Computed values

| Crystal | Space group | Functional | Optical dielectric constant | Ionic dielectric constant | Optical index n | Optical anisotropy Δn | sub-bandgap reflectance | Electronic contribution to the polarizability [Å³ per formula unit] |
|---|---|---|---|---|---|---|---|---|
| Ca2ScNbO6 | P2_1/c, #14 | r2SCAN meta-GGA | 4.53 | 31.5 | 2.13 | 0.021 | 0.130 | 15.7 |